First-principles data

- Mo-doped Σ5 (001) twist grain boundary in fcc Ir, one solute per 0.74 nm² of GB, occupying the Ir site that is most compressed: r²SCAN (remark: this method missed its lab check) energy change on moving the solute from a substitutional site in bulk Ir to the segregation site 0.08 eV